Simulation summary

r2SCAN run on ScHfN2 (P-3m1) finished: theoretical band gap = 0.00 eV
HSE06 run on Tl₂Ba₂Te₃ (I2₁3, cubic) finished: theoretical band gap = 1.89 eV
HSE06 run on NaAgAu2Hf2O6 (C2/m) finished: theoretical band gap = 3.01 eV
r2SCAN run on Hf₄Zr₇TaN₁₂ (C2/m, monoclinic) finished: theoretical band gap = 0.00 eV
HSE06 run on Sc₄N₃H₃ (C2/m, monoclinic) finished: theoretical band gap = 0.90 eV
DD-r2SCANH with spin-orbit coupling run on CuSi₂N₃ (Cc, monoclinic) finished: theoretical band gap = 3.26 eV
HSEsol run on Bi₂MgCd₂I₃Br₉ (P31m, trigonal) finished: theoretical band gap = 3.26 eV
HSE06 run on NbFeRuAl (F4̄3m, cubic) finished: theoretical band gap = 0.77 eV